Calculated properties

- zirconium niobium carbide (ZrNb₂C₃) (P3̄m1): PET-OMAD-S (machine-learned potential) cell volume per atom 11.5 Å3/atom